Simulation summary

HSE06 ΔSCF on r2SCAN+rVV10 geometries gives a surface O atom (bonded to 3 Hf; 3.2 Å below the adsorbate-free surface's top heavy atom; one of 2 alike) beside intact adsorbed Ta(NMe2)5 on fluorinated (-111) facet of m-HfO2 (θ_F = 18.3 nm⁻²) (coverage 0.76 per nm²) (remark: its lab check passed, but had no case like this; the surface is metastable, as it has a lower form; a bond of the surface opens) an O 1s BE (vs. E_vac of the adsorbate-free surface, one-point calibration to experiment) of 537.73 eV and a ΔEB(O 1s) relative to the substrate line of -0.22 eV.